Calculated properties

crystal	symmetry	functional	B0 [GPa]
monoclinic Sr2Ga2Al	C2/m	r2SCAN	39
Ba8Rh3O	R-3m	r2SCAN+rVV10	15
tetragonal Sc3Rh2Zn	P4/mmm	r2SCAN	118
tetragonal Sr5Ga2Bi	I4/mcm	r2SCAN	27
monoclinic (H3O)Al(H5O2)F5·2H2O	Pc	r2SCAN+rVV10	36
tetragonal Ca4MgGa3	P4/mmm	r2SCAN	37
tetragonal ScHfCoZn	P4mm	r2SCAN	108
monoclinic lithium fluorosulfonate (LiSO3F)	C2/m	r2SCAN+rVV10	19
antifluorite lithium telluride	-	r2SCAN	27
tetragonal Ba3Sc2O6	I4/mmm	r2SCAN	102
monoclinic MnFeB2	P21/m	r2SCAN	235
monoclinic PbVO2(PO4)	P21/c	r2SCAN	79